DFT results

[DFT-r2SCAN] low-density amorphous structure of InGaZnO4 at 4.75 grams per cubic centimetre, O atom (bonded to 1 In, 1 Ga and 1 Zn; 3.21 Å from the defect) at an O vacancy (charge +2; the missing O was bonded to 3 In and 1 Ga; nearest metals In at 2.4 Å, In at 2.6 Å, Ga at 2.7 Å, In at 3.0 Å and Zn at 3.6 Å) (remark: such values missed their lab check; a learned potential made the glass; the structure isn't a minimum in HSE06; includes a lasting rearrangement of the glass): quadrupole coupling C_Q of ¹⁷O = 5.18 MHz, field-gradient asymmetry η = 0.27